Simulation summary

compound  symmetry  case  functional  remark  result
In$_{6}$SbAs$_{5}$  P3m1, No. 156  uniaxially strained by -3% along [0001]  PBEsol  -  energy relative to the unstrained cell 7.211 meV/atom; uniaxial stress, positive in tension -2.506 GPa
MgCd$_{5}$Se$_{3}$Te$_{3}$  P3m1, No. 156  -  PBEsol  -  formation energy -0.6 eV per atom
CuAu-I ordered In$_{0.5}$Ga$_{0.5}$As  -  -  PBEsol+SOC  -  energy relative to the P3m1 structure -18.45 meV/atom
K$_{2}$NiO$_{2}$  I4/mmm, No. 139  -1.2% (001) biaxial strain  PBEsol  -  strain normal to the (001) plane 0.594 %
AuAg2In  P-6m2  -  r²SCAN  doubtful  mean Fermi velocity 11.22 10⁵ m/s
ordered Si$_{0.5}$Ge$_{0.5}$S$_{0.25}$Se$_{1.75}$  Cm, No. 8  -  rev-vdW-DF2  -  density 4.938 g/cm³; mean distance to the nearest neighbour 2.463 Å; lattice constant a 25.15 Å; lattice constant b 3.512 Å; lattice constant c 6.166 Å; β of the conventional cell 103.9 °
Cu$_{4}$In$_{3}$Sn  Pmm2, No. 25  -  PBE  -  volume 18 Å³ per atom
NaYAsBr  R3m, No. 160  +2% (0001) biaxial strain  LDA  -  energy relative to the unstrained cell 5.243 meV/atom; mean in-plane stress, positive in tension 1.625 GPa